Task: estimate the r2SCAN meta-GGA result for CdZn3Be2Se2S2Te2 (P1, triclinic).
Answer: average volume per atom 22.3 Å3/atom

Task: estimate the DFT (PBEsol) result for AuK4Br2Cl (P2/m, monoclinic) (lattice fixed to that of Rb4AuBr2Cl).
Answer: total (electronic + ionic) dielectric constant 8.7

Task: estimate the HSE06 hybrid DFT result for Cd2Zn3S3Se2 (Imm2).
Answer: calculated energy band gap 2.18 eV

Task: estimate the RS-DDH result for ilmenite-type cadmium metastannate (+2.4% biaxial strain parallel to (10-10)).
Answer: calculated lowest direct band-gap energy E_dir 3.168 eV
Experimentally, unstrained CdSnO3 (ilmenite, R-3) has a band gap of 3.07 eV.

Task: estimate the HISS result for In2Ni (Fm-3m, cubic).
Answer: calculated energy band gap 0.00 eV

Task: estimate the MACE-MPA-0 (machine-learned potential) result for Bi2Pb4O (I4/mmm, tetragonal).
Answer: average volume per atom 30.0 Å3/atom

Task: estimate the HSE06 hybrid DFT result for Cu3MgB (Amm2, orthorhombic).
Answer: ΔEf 0.24 eV per atom

Q: What does r2SCAN meta-GGA give for HfNb2TaC4 (P3m1, trigonal)?
A: The min. optical phonon freq. at Γ (imag. as negative) is 83.63 cm⁻¹.

Q: What does DFT (PBEsol) give for N2H8AtCl (F-43m)?
A: The calculated lowest direct band-gap energy E_dir is 3.559 eV.

Q: What does r2SCAN meta-GGA give for Ca2O2Br3 (C2/m, monoclinic)?
A: The average volume per atom is 25.5 Å3/atom.

Task: estimate the r2SCAN meta-GGA result for MoTiSi4 (P4/mmm, tetragonal).
Answer: ΔEf -0.41 eV per atom

Q: What does HSE06 hybrid DFT give for ordered Zn0.75Cd0.25S (P6_3mc, hexagonal) (remark: doubtful: it includes the strain energy of another functional's geometry)?
A: The ΔH_mix relative to CdS (P63mc) and ZnS (P63mc) is 9.693 meV atom⁻¹.

Q: What does r2SCAN meta-GGA give for TiTaAgC (R3m)?
A: The mass density is 9.968 g/cm3, the average nearest-neighbor distance ⟨dNN⟩ is 2.329 Å, the a-axis length is 3.073 Å, the unit cell dimension c is 21.31 Å and the average distance from the Ag site to its 13 nearest neighbors is 3.055 Å.

Task: estimate the r2SCAN meta-GGA result for Al2CuSc (P4/mmm, tetragonal).
Answer: min. optical phonon freq. at Γ (imag. as negative) 118.3 cm⁻¹

Q: What does r2SCAN meta-GGA give for AuKCl2 (R-3m, rhombohedral) (remark: without LO-TO splitting)?
A: The maximum zone-center phonon frequency (no LO-TO splitting) is 337 cm⁻¹.

Task: estimate the OFR2 result for WNb2ZrP4 (Pmm2, orthorhombic).
Answer: average volume per atom 16.0 Å3/atom

Task: estimate the PBEsol+D3(BJ) result for Li2CaCl2Br2 (Cmmm).
Answer: average volume per atom 21.8 Å3/atom

Task: estimate the rVV10 result for Sb4SSe3Te2 (R3m, rhombohedral).
Answer: min. optical phonon freq. at Γ (imag. as negative) 14.66 cm⁻¹

Q: What does DFT (PBEsol) give for NiSbO2 (C222_1, orthorhombic) (+3% strain along [100], no Poisson relaxation)?
A: The DOS within ~0.2 eV of EF is 0.197 states/eV per atom, the spin polarization around the Fermi energy is -73.58 %, the maximum atom-resolved spin moment is 0.929 μ_B, the energy difference ΔE with respect to the unstrained lattice is 5.060 meV atom⁻¹ and the σ (uniaxial, tension positive) is 3.896 GPa.

Task: estimate the optB88-vdW result for Al2AgZr (P4/mmm, tetragonal).
Answer: DOS within ~0.2 eV of EF 0.392 states/eV per atom and ⟨vF⟩ 5.650 10⁵ m/s

Q: What does HSE06 hybrid DFT give for Zn7Se4S2Te (Cm, monoclinic)?
A: The mass density is 4.988 g/cm3, the average nearest-neighbor distance ⟨dNN⟩ is 2.417 Å, the a-axis length is 28.73 Å, the lattice parameter b is 4.023 Å, the unit cell dimension c is 5.672 Å and the conventional unit cell angle β is 101.4 °.

Q: What does r2SCAN meta-GGA give for Ni4Cs2Se3S (Amm2, orthorhombic)?
A: The ΔEf is -0.64 eV per atom.

Q: What does HSE06 hybrid DFT give for Ir2MoZr3 (Cmmm, orthorhombic) (lattice fixed to that of Ti3MoIr2)?
A: The calculated energy band gap is 0.00 eV.

Q: What does HSE06 hybrid DFT give for Ga3Co2Mn (P4/mmm, tetragonal)?
A: The total magnetic moment per atom is 0.99 μB/atom.

Task: estimate the r2SCAN meta-GGA result for Al5Nb (Cm, monoclinic).
Answer: mass density 3.892 g/cm3, average nearest-neighbor distance ⟨dNN⟩ 2.766 Å, a-axis length 10.28 Å, lattice parameter b 2.949 Å, unit cell dimension c 6.619 Å and conventional unit cell angle β 104.4 °

Task: estimate the vdW-DF3-opt2 result for PNO (Cc, monoclinic) (+1% biaxial strain parallel to (001)).
Answer: average volume per atom 12.6 Å3/atom

Q: What does HSE06 hybrid DFT give for strontium aluminum tantalate (Sr2AlTaO6) (I4/m, tetragonal)?
A: The bulk modulus B is 187 GPa.

Q: What does BEEF-vdW give for CsCaAs (P4/nmm)?
A: The min. optical phonon freq. at Γ (imag. as negative) is 42.76 cm⁻¹.

Q: What does r2SCAN meta-GGA give for CoFeSc3Mg (I4/mmm, tetragonal) (remark: doubtful: the cells may be in different spin or electronic states, so their differences needn't come from the stated change)?
A: The average volume per atom is 17.8 Å3/atom.

Task: estimate the DFT-LDA result for Ga4Se3STe2 (Cm).
Answer: directionally averaged hole effective mass (harmonic mean) 0.366 m_e and ΔH_mix relative to Ga2Se2Te (I41md) and Ga2S2Te (I41md) 0.348 meV atom⁻¹

Q: What does DFT (PBEsol) give for Nb2FePb3O9 (P-3m1, trigonal) (lattice fixed to that of Ba3FeNb2O9)?
A: The average nearest-neighbor distance ⟨dNN⟩ is 2.161 Å and the average distance from the Pb site to its 12 nearest neighbors is 2.870 Å.

Task: estimate the PET-MAD-S 1.6+D3(BJ) (machine-learned potential) result for InAgCl4 (I-4, tetragonal) (P = 6 GPa).
Answer: min. optical phonon freq. at Γ (imag. as negative) 32.91 cm⁻¹